First-principles data

When barium hafnium sulfide (BaHfS$_3$) [R$\bar{3}$c] is calculated with r2SCAN shifted to the HSE06 gap, the calculated onset energy in excess of the band gap E$_g$ is 0.10 eV, the direct absorption onset at α = 10 μm⁻¹ is 2.44 eV, the direct optical absorption coefficient α at λ = 589 nm is 1.1 per μm and the ideal PCE at 0.5 μm absorber thickness (direct transitions only) is 20.0 %. When CaLaMo2O8 [I-4] is calculated with r2SCAN+U shifted to the HSE06 gap, the calculated onset energy in excess of the band gap E$_g$ is 0.05 eV, the direct absorption onset at α = 10 μm⁻¹ is 4.39 eV, the direct optical absorption coefficient α at λ = 589 nm is 0.26 per μm and the ideal PCE at 0.5 μm absorber thickness (direct transitions only) is 18.7 %. We ran r2SCAN+rVV10 shifted to the HSE06 gap on CsRbLi4As2 [Pmm2] and found that its calculated onset energy in excess of the band gap E$_g$ is 0.56 eV, its direct absorption onset at α = 10 μm⁻¹ is 2.47 eV, its direct optical absorption coefficient α at λ = 589 nm is 2.9 per μm and its ideal PCE at 0.5 μm absorber thickness (direct transitions only) is 20.7 %. When O$_7$Pd$_2$V$_2$ [C2/c] is calculated with r2SCAN shifted to the HSE06 gap, the calculated onset energy in excess of the band gap E$_g$ is 0.18 eV, the direct absorption onset at α = 10 μm⁻¹ is 3.03 eV, the direct optical absorption coefficient α at λ = 589 nm is 0.00 per μm and the ideal PCE at 0.5 μm absorber thickness (direct transitions only) is 6.5 %. We ran r2SCAN+U shifted to the HSE06 gap on O$_7$Ti$_2$V$_2$ [P1] and found that its calculated onset energy in excess of the band gap E$_g$ is 0.19 eV, its direct absorption onset at α = 10 μm⁻¹ is 2.30 eV, its direct optical absorption coefficient α at λ = 589 nm is 0.00 per μm and its ideal PCE at 0.5 μm absorber thickness (direct transitions only) is 15.9 %. We ran r2SCAN+rVV10 shifted to the HSE06 gap on AgPSr$_2$ [R$\bar{3}$m] and found that its calculated onset energy in excess of the band gap E$_g$ is 0.26 eV, its direct absorption onset at α = 10 μm⁻¹ is 1.75 eV, its direct optical absorption coefficient α at λ = 589 nm is 24 per μm and its ideal PCE at 0.5 μm absorber thickness (direct transitions only) is 25.1 %. When PoRa$_3$Se$_2$ [P$\bar{3}$m1] is calculated with r2SCAN+rVV10 shifted to the HSE06 gap, the calculated onset energy in excess of the band gap E$_g$ is 0.15 eV, the direct absorption onset at α = 10 μm⁻¹ is 2.94 eV, the direct optical absorption coefficient α at λ = 589 nm is 0.00 per μm and the ideal PCE at 0.5 μm absorber thickness (direct transitions only) is 11.7 %. When Ag$_2$FeInO$_4$ [P$\bar{3}$m1] is calculated with r2SCAN+U shifted to the HSE06 gap, the calculated onset energy in excess of the band gap E$_g$ is 0.75 eV, the direct absorption onset at α = 10 μm⁻¹ is 3.55 eV, the direct optical absorption coefficient α at λ = 589 nm is 0.00 per μm and the ideal PCE at 0.5 μm absorber thickness (direct transitions only) is 6.9 %.